Computed values

At the PBE level, LuAlO3 (No. 161) (remark: doubtful) shows a hole conductivity effective mass (directional harmonic mean) of 1.753 m0. At the PBE+U level, ordered Zr0.25Ti0.75O2 (No. 21) shows an average volume per atom of 12.7 Å^3/atom.